At the RPBE on r2SCAN geometries level, amorphous Ti35Al15N50 with one Ti atom replaced by Re (avg. over sites) (remark: not checked against measurements; a learned potential made the glass; some hops differ from the host atom's; some hops don't start from their lowest state; sites were chosen for an easy hop of the host's atom) shows an attractive interaction energy with a neighbouring Ti vacancy (negative if repulsive) of -0.01 eV and a vacancy-hop activation energy relative to Ti self-diffusion (migration barrier difference minus binding energy) of 0.31 eV.
At the ωB97X-D3(BJ) level, the gas-phase oxidative addition MoHCp(CO)2 + SiH2Cl2 → MoH2(SiHCl2)Cp(CO)2 (remark: the bond is only partly broken in the product) shows a ΔS_rxn at 298 K and 1 bar of -187.3 J/(mol K) and a zero-point energy correction to the reaction enthalpy of 6.1 kJ mol⁻¹.
At the DFT-r2SCAN level, amorphous Ru80P20 with one Ru atom replaced by Na (avg. over sites) (remark: a learned potential made the glass) shows a q_Bader(Na) of 0.75 e, an atomic volume of Na from Bader analysis of 6.5 Å^3, a local magnetic moment of Na of 0 μ_B and a nearest-neighbour distance from Na of 2.59 Å.
At the PBEsol ΔSCF on r2SCAN+rVV10 geometries level, a Sn atom (bonded to 4 W of the surface) of reacted SnCl4 (split into Sn (on W) and 4 × Cl (on W)) on adsorbate-free W(110) (at a coverage of 0.88/nm²) (remark: not checked against measurements; other products may be lower) shows a shift in Sn 3d5/2 core ionisation energy (binding energy plus adsorbate-free surface work function) relative to tin attached to 4 Cl in SnCl4 gas of -5.67 eV.
At the RPBE//r2SCAN+rVV10 level, the reaction Ga(C2H5)3(g) + H* → Ga(C2H5)2* + C2H6(g) (exchange with a surface group; the molecule's C atom bonds to the surface group's H atom, and the rest of the molecule stays on the surface) at a surface P atom on In0.5Ga0.5P(001)-(2×2), H-covered (every dimer bearing a single H, lateral cell area of 1.28 nm²) (remark: not checked against measurements; one random arrangement of the alloy) shows an E_ads of the unreacted molecule (negative = bound) of 0.22 eV, an overall reaction energy, from separated reactants to separated products of -0.50 eV, a ΔE_rxn from the separated reactants to the adsorbed products, prior to desorption of -0.33 eV and an energy cost of desorbing the gaseous product from the surface of -0.17 eV.
At the DFT-HSE06 level, a regular Al atom (as a self-trapping site) near the interface of amorphous Al2O3 on amorphous InGaZn4O7 (2.2 Å into the amorphous Al2O3 from interface 2, at a site bonded to 4 O, Fermi level at the VBM of amorphous InGaZn4O7) (remark: one site in one model; not checked against measurements) shows an E_f(q = 0) relative to the neutral as-built site of 0.00 eV.
At the RPBE//r2SCAN+rVV10 level, initially clean, siloxane-terminated α-quartz SiO2(0001) with 2.8 O/nm² replaced by Cl (2 Cl per O) (1.44 nm² slab cell) (remark: a rebuilt layer, which a real surface needn't reach) shows a surface-modification-induced change in vacuum level relative to the electrostatic potential at the slab center of 0.06 eV.
At the G0W0@ωB97X-D3(BJ)//ωB97X-D3(BJ) level, gaseous GeMe3(NiPr2) (name: (diisopropylamino)trimethylgermane) (remark: not checked against measurements) shows an ionisation energy of occupied level 17, counted from the highest, degenerate levels grouped of 22.0 eV, an ionisation energy of occupied level 18, counted from the highest, degenerate levels grouped of 22.6 eV, an ionisation energy of occupied level 19, counted from the highest, degenerate levels grouped of 23.2 eV, an ionisation energy of occupied level 20, counted from the highest, degenerate levels grouped of 24.7 eV and an ionisation energy of occupied level 21, counted from the highest, degenerate levels grouped of 27.2 eV.
According to rev-vdW-DF2, the reaction TaCpN* + H* → TaN* + CpH* on N-terminated ε-TaN(10-11) (remark: the saddle is only one stage's, and another may be higher; DFT didn't follow the whole path) has a Ta-C separation at the saddle point for the dissociating bond of 4.03 Å, a TS C···H distance (bond formation) of 1.10 Å, a magnitude of the TS imaginary frequency with the slab atoms held fixed of 37 1/cm, a net Bader charge of the adsorbate at the transition state of -0.46 e and an E_ZPE(TS) − E_ZPE(IS) of 0.04 eV.
According to HSE06 on r2SCAN geometries, an O atom (bonded to 1 In and 2 Ga; 3.48 Å from the defect) at interstitial H (charge +1; as a hydroxyl; nearest metals Ga at 2.5 Å, Ga at 2.6 Å, In at 2.8 Å, Ga at 2.8 Å and In at 2.9 Å) in amorphous In-Ga mixed oxide with a molar In-to-Ga ratio of 1:5 (remark: such values missed their lab check; a learned potential made the glass) has an oxygen-17 quadrupolar coupling C_Q of 5.06 MHz.
At the rev-vdW-DF2 level, the reaction HCHO* → HCO* + H* on Ru(0001) precovered with 9.8 CO per nm² (1.02 nm² cell) (remark: this method missed its lab check on clean surfaces' barriers; any barrier to entering the layer is left out) shows a TS energy vs. gas-phase reactant of -0.77 eV.
At the r2SCAN ΔSCF on r2SCAN+rVV10 geometries level, an N atom (in C8H25HfN4; bonded to 2 C and Hf; one of 2 alike) of reacted Hf(NMe2)4 (turned into C8H26HfN4O (with H2O from the slab, on Ge and O)) on Ge(100)-2×1 surface saturated with H–Ge–Ge–OH dimers, all oriented the same way within a row (at a coverage of 0.78/nm²) (remark: its lab check passed, but had no case like this; other products may be lower) shows a N 1s binding energy (referenced to the vacuum level of the adsorbate-free surface, calibrated to one measured line) of 401.71 eV.
According to DFT-r2SCAN, a Zn atom (bonded to 4 O; 3.56 Å from the defect) at an O vacancy (charge 0; the missing O was bonded to 3 In and 2 Zn; nearest metals Zn at 1.6 Å, In at 1.9 Å, In at 2.4 Å, Zn at 2.4 Å and In at 2.7 Å) in amorphous In-Zn mixed oxide with a molar In-to-Zn ratio of 1:2 (remark: such values missed their lab check; a learned potential made the glass; includes a lasting rearrangement of the glass) has a ⁶⁷Zn quadrupole coupling constant (C_Q) of -8.9 MHz and an electric field gradient asymmetry parameter of 0.89.
At the DD-PBE0 on HSE06 geometries level, a defect pair of Y replacing La and Y replacing La (Y(La)–Y(La)) in A-La2O3 (charge -1, spin 1/2, about C1 symmetry, nucleus: La with 7 O at 2.34 to 2.93 Å, 3.79 Å from the atom with the most spin) (remark: the defect's images may have set the spin's place) shows a N↑ − N↓ in the atom's Voronoi cell of 0.089 electrons.
At the DFT-HSE06 level, Zn on Si's site next to interstitial Cr in diamond cubic Si (Fd-3m) (charge -1, spin 5/2, about C3v symmetry, nucleus: Cr with 1 Zn at 2.48 Å and 9 Si at 2.51 to 2.78 Å, part of the defect and with the most spin) (remark: transition-metal guests' couplings missed their lab check; the orbital term is left out, and may be large) shows a Fermi contact hyperfine coupling of ⁵³Cr of 16.1 MHz and a b(⁵³Cr) (hyperfine convention A∥ = a_iso + 2b) of -0.06 MHz.
At the r2SCAN+rVV10 level, an unsupported 6-cation-layer (100) slab cleaved from ferroelectric o-Hf0.5Zr0.5O2 (Pca21) (polar axis c, Hf and Zr in alternate planes, 1×2 cell, bare, doped with 1 Ce for Hf per 51 Å² cell, dopants in the second cation layer at the face with the lower vacuum level before doping) (remark: not checked against measurements) shows a dopant solution energy per Ce atom, fluorite CeO2 consumed and monoclinic HfO2 released of 0.551 eV per Ce and a ΔE_vac(doped) − ΔE_vac(undoped), both taken as the originally higher-E_vac face minus the originally lower one of 0.06 eV.
According to r2SCAN on HSE06 geometries, Al on Hf's site next to Al on Hf's site in HfO2 (Pca21) (charge -1, spin 1/2, about C1 symmetry, nucleus: Hf with 7 O at 2.05 to 2.33 Å, 3.48 Å from the atom with the most spin) (remark: this charge is never the stable one; the electron may be partly the host's own) has a N↑ − N↓ in the atom's Voronoi cell of -0.001 electrons.
According to rev-vdW-DF2, an ordered monolayer of the thiol C8H18S (R-SH → RS* + ½ H2, R = octyl) on bare WC(0001), ending in W (remark: not checked against measurements; a small difference, which magnifies errors) has an energy change per molecule added on taking the packing density from 3.90 to 4.55 per nm² (negative if energy is released) of -2.6 eV and an energy change per molecule added on taking the packing density from 4.55 to 5.47 per nm² (negative if energy is released) of -1.1 eV.
According to rev-vdW-DF2, an ordered monolayer of the sulfonic acid C10H5F17O3S (R-SO3H → RSO3* + ½ H2, R = 1H,1H,2H,2H-perfluorodecyl) on clean (100) facet of TiN (3.74 molecules/nm², 2 per cell) (remark: this kind of calculation missed its lab check; such tilts were far too large) has an average tail tilt angle from the surface normal of 19 °.
According to DFT-r2SCAN, a defect pair of Si replacing Ga and the H interstitial (Si(Ga)–H(i)) in zinc-blende GaAs (F-43m) (lowest-energy configuration for each charge state) has a lowest principal value of the force dipole tensor at defect charge q = 0 (positive when it dilates the crystal) of -1.1 eV, a P_2 (q = 0), elastic dipole tensor eigenvalue with P_1 ≤ P_2 ≤ P_3 (positive for expansion) of 0.1 eV and a largest eigenvalue of the defect force-dipole tensor at charge 0 (positive when the defect expands the lattice) of 0.1 eV.
According to harmonic transition-state theory on optB88-vdW//rev-vdW-DF2, H2* → 2 H* on Si-terminated Mo3Si(110) with 8.9 Si atoms per nm² preadsorbed (slab cell with a surface area of 1.35 nm²) (remark: the same calculation in rev-vdW-DF2 missed its lab check on clean surfaces' barriers; DFT didn't follow the whole path) has a log10 k_f(200 °C) in s⁻¹ of 6.8, a log10 k_f(300 °C) in s⁻¹ of 7.6, a log10 k_f(400 °C) in s⁻¹ of 8.1, a base-10 logarithm of the per-site reverse rate constant in s⁻¹ at 300 °C and unit coverages of 4.4 and a log10 of the fraction of gas-phase collisions with the surface that lead to reaction at 300 °C of -3.9.
According to HSE06 on r2SCAN geometries, an O atom (bonded to 4 In; 3.52 Å from the defect) at interstitial H (charge +1; as a hydroxyl; nearest metals Zn at 2.4 Å, In at 2.5 Å, Zn at 2.7 Å, In at 2.8 Å and Ga at 2.8 Å) in amorphous In-Ga-Zn-O (In:Ga:Zn = 3:1:2) (remark: such values missed their lab check; a learned potential made the glass) has an oxygen-17 quadrupolar coupling C_Q of 3.13 MHz.
At the binary-encounter-Bethe (BEB) theory on G0W0 levels//ωB97X-D3(BJ) level, gaseous NiCl2(py) (name: dichloro(pyridine)nickel) (remark: not checked against measurements) shows a total electron impact ionisation cross-section at 12 eV of 0.793 Å², a total electron impact ionisation cross-section at 15 eV of 3.27 Å², a total electron impact ionisation cross-section at 20 eV of 7.76 Å², a total electron impact ionisation cross-section at 30 eV of 14.5 Å², a total electron impact ionisation cross-section at 50 eV of 20.6 Å² and a total electron impact ionisation cross-section at 70 eV of 22.1 Å².
At the ωB97M-V/SMD//B3LYP-D4 level, the reaction of water with Ge(OH)3-OSiH3 (SiGe oxide cluster model) that breaks the Ge–O bond in aqueous solution (associative reaction in pure water with 6 more waters included explicitly) (remark: this method missed its lab check) shows a gas-phase electronic contribution to ΔG‡ at 25 °C of -53.3 kJ mol⁻¹, a continuum solvation component of the Gibbs free energy barrier at 25 °C of 28.9 kJ mol⁻¹, a ZPE contribution to ΔG‡ at 25 °C of 7.5 kJ mol⁻¹, a thermal enthalpy contribution to the Gibbs free energy of activation at 25 °C of -7.5 kJ mol⁻¹ and a −TΔS contribution to ΔG‡ at 25 °C of 68.4 kJ mol⁻¹.